DFT results

Crystal  Space group  Case  Theory  Remark  Result
tetragonal SrCrF4  No. 140  -  r²SCAN+U  -  nearest neighbours (Cr–F) 1.97 Å; nearest neighbours (Sr–F) 2.49 Å
orthorhombic NiSO4 (nickel(II) sulfate)  No. 63  at T = 300 K  r²SCAN+U  -  cubic forces at classical thermal displacements percent of harmonic 12; four phonon percent of heat carrying phonons scattering 8; tunnelling percent of conductivity 2
alpha-LiFeO2-type lithium indium oxide  -  -  r2SCAN  -  mean on site force constant (Li) 39 N/m; mean on site force constant (In) 292 N/m; mean on site force constant (O) 161 N/m
cubic antiperovskite Sr3SbN  -  mobile holes (h⁺)  HSE06 + SOC  -  highest power factor over relaxation time (with a coefficient of at least 100 microvolt per K, 300 K) 3.7 ×10¹⁰ W/(m K² s); highest power factor over relaxation time (with a coefficient of at least 100 microvolt per K, 600 K) 13 ×10¹⁰ W/(m K² s); highest power factor over relaxation time (with a coefficient of at least 100 microvolt per K, 900 K) 30 ×10¹⁰ W/(m K² s)
orthorhombic Al5As3Se3  No. 25  -  r2SCAN  -  mean phonon frequency (Al) 306 cm-1; mean phonon frequency (As) 178 cm-1; mean phonon frequency (Se) 141 cm-1
trigonal Pb3Ga3Ge2SbO14  No. 150  mobile holes (h⁺)  r²SCAN + SOC  -  Seebeck coefficient at 900 K (doping 1e+18 per cm³) 743 μV/K; Seebeck coefficient at 900 K (doping 1e+19 per cm³) 545 μV/K; Seebeck coefficient at 900 K (doping 1e+20 per cm³) 347 μV/K; Seebeck coefficient at 900 K (doping 1e+21 per cm³) 153 μV/K
calcium-ferrite-type CaGa2O4  No. 62  -  r2SCAN  -  highest phonon frequency 679 cm-1; mean phonon frequency 360 cm-1; Debye temperature of the mean phonon frequency 691 K; widest phonon gap 0 cm-1; zero point energy 67.0 meV/atom; isochoric specific heat at 298 K 0.551 J/(g K)
monoclinic CdZn2Se3  No. 9  mobile holes (h⁺)  r²SCAN + SOC  -  highest power factor over relaxation time (with a coefficient of at least 100 microvolt per K, 300 K) 6.8 ×10¹⁰ W/(m K² s); highest power factor over relaxation time (with a coefficient of at least 100 microvolt per K, 600 K) 24 ×10¹⁰ W/(m K² s)
cubic ordered In0.25Al0.75Sb  No. 215  conduction-band electrons  HSE06 + SOC  -  Seebeck coefficient at 300 K (doping 1e+18 per cm³) -364 μV/K; Seebeck coefficient at 300 K (doping 1e+19 per cm³) -182 μV/K; Seebeck coefficient at 300 K (doping 1e+20 per cm³) -73 μV/K; Seebeck coefficient at 300 K (doping 1e+21 per cm³) -54 μV/K
tetragonal ScCu2Si2  No. 139  -  r2SCAN  -  phonon-limited resistivity at 300 K 9.8 μΩ cm
trigonal BaSr2Sb2  No. 164  -  r²SCAN+rVV10 and r²SCAN  -  strongest Raman line 97 cm-1; strongest Raman line percent of area 70; strongest Raman line efficiency 1600 ×10⁻⁹ per cm per sr; total Raman efficiency 2300 ×10⁻⁹ per cm per sr; mean electronic permittivity 6.96
tetragonal AgIn4AlSe8  No. 111  -  r²SCAN and r²SCAN+rVV10  signs depend on the cell's orientation  Pockels coefficient (r41) 5.13 pm/V; Pockels coefficient (r63) 4.03 pm/V
trigonal YSiTe3  No. 162  mobile holes (h⁺)  r²SCAN + SOC  The undoped crystal's own electrons and holes change the coefficient by 10 μV/K or more up to 10¹⁸ per cm³ at 900 K, and the second set's often at heavier doping and lower temperature too. Those values hang on the gap, and on giving electrons and holes the same relaxation time. r2SCAN usually makes a gap too narrow. HSE06 gives these bands a gap of 1.21 eV  Seebeck coefficient at 600 K (doping 1e+18 per cm³) 612 μV/K; Seebeck coefficient at 600 K (doping 1e+19 per cm³) 415 μV/K; Seebeck coefficient at 600 K (doping 1e+20 per cm³) 228 μV/K; Seebeck coefficient at 600 K (doping 1e+21 per cm³) 89 μV/K
CdZnSeS  P3m1  -  r2SCAN  -  rms displacement along one axis at 0 K (Cd) 0.047 Å; rms displacement along one axis at 0 K (Zn) 0.050 Å; rms displacement along one axis at 0 K (Se) 0.045 Å; rms displacement along one axis at 0 K (S) 0.052 Å
monoclinic B4TeO8  No. 15  -  r2SCAN  -  mean on site force constant (B) 502 N/m; mean on site force constant (Te) 359 N/m; mean on site force constant (O) 406 N/m
trigonal ordered K1.5Na0.5PO3F  No. 164  -  r2SCAN  -  formation energy -2.61 eV/atom